Calculated properties

At the rev-vdW-DF2 level, atomic H adsorbed on Al-terminated Al3Ta(110) precovered with 8.6 CH3 per nm² (1.4 nm² cell) (remark: an adsorbed state may be short-lived; the layer has a lower arrangement that the search missed) shows a minimum adsorbate–surface H–Ta distance of 1.81 Å.